Computed values

Within r²SCAN, B$_{N}$ in c-BN (energetically preferred configuration in each charge state) (remark: the spin is unsure; not checked against measurements) is found to have a defect relaxation volume for q = 0 of 4.6 Å^3, a lowest (most negative or least positive) strain derivative of the formation energy among defect orientations, (001) biaxial tension, q = 0 of -217 meV/%, a (dE_f/dε_∥)_max over orientations, (001) biaxial strain, tension positive, q = 0 of -154 meV/%, a dE_f/dε for uniaxial stress ∥ [110] (ε > 0 in tension, q = 0, min. over orientations) of -142 meV/% and a dE_f/dε for uniaxial stress ∥ [110] (ε > 0 in tension, q = 0, max. over orientations) of -76 meV/%.

The reaction BH3(g) → BH2* + H* (dissociative adsorption; BH2 goes to the Ge atom and H to the Si atom) at the two atoms of one dimer (bare Si and bare Ge) on clean Si$_{0.75}$Ge$_{0.25}$(001)-(2×1) strained to Si (−1.0%) (cell cross-section 2.36 nm² parallel to the surface) was studied in r2SCAN+rVV10 (remark: one random arrangement of the alloy; other bonds change too), where its change in the product's energy relative to the separated reactants on including ZPE equals 0.07 eV.

Within r²SCAN, an O atom (bonded to 1 Ga and 2 Zn; 2.97 Å from the defect) (the higher in coupling of 2 such) at an O vacancy holding one H (charge +1; as H on metal; the missing O was bonded to 2 Ga and 2 Zn; nearest metals Zn at 1.8 Å, Zn at 2.0 Å, Ga at 2.5 Å, Zn at 3.0 Å and Ga at 3.0 Å) in amorphous Ga-Zn-O with Ga:Zn = 1:1 (remark: such values missed their lab check; a learned potential made the glass) is found to have an oxygen-17 quadrupolar coupling C_Q of 5.58 MHz and a quadrupolar asymmetry parameter η$_Q$ of 0.77.

Within B2GP-PLYP-D3(BJ)//ωB97X-D3(BJ), O⁻ formation from gaseous CrO$_2$I$_2$ by electron-induced ion-pair dissociation, leaving CrOI$_2$⁺ (remark: not checked against measurements; the double hybrid and the other functionals disagree; a ground state's spin is unsure) is found to have a minimum energy thermochemically required for the reaction at 0 K of 14.55 eV.